[DFT (r2SCAN)] CaCu₆Sb₂ (space group #123): mean Bader charge (Ca) = 1.44 e, mean Bader charge (Cu) = -0.01 e, mean Bader charge (Sb) = -0.68 e
[r²SCAN shifted to the HSE06 gap] Li₄O₆PtRu (space group #5): computed onset above band gap = 0.10 eV, onset of direct absorption at 10 per μm = 2.22 eV, direct absorption at 589 nm = 3.2 per μm, efficiency of an ideal solar cell 0.5 μm thick by direct absorption = 13.6 %
[DFT (r2SCAN)] Y4RuZn3 (space group Pmmm): plasma frequency = 3.76 eV, rms Fermi velocity = 3.89 ×10⁵ m/s, resistivity times mean free path = 15.2 ×10⁻¹⁶ Ω m², lowest plasma frequency = 3.08 eV, highest plasma frequency = 4.25 eV, resistivity times mean free path along best axis = 12.6 ×10⁻¹⁶ Ω m²
[r²SCAN+U] Ca₂CuF₆ (space group #64): volume = 12.8 Å³/atom